Calculated properties

## tetragonal K2TlCd2F7 in I4/mmm, No. 139
r2SCAN meta-GGA results
⟨q_Bader⟩(K): 0.90 e
⟨q_Bader⟩(Tl): 0.89 e
⟨q_Bader⟩(Cd): 1.48 e
⟨q_Bader⟩(F): -0.81 e